With LDA, we obtain for a neutral vacancy on the titanium sublattice (site 2 of 2) in Ti3CN2 in Immm (30-atom cell, from the pure elements) (remark: doubtful: it includes the strain energy of another functional's geometry) a formation energy of 5.59 eV.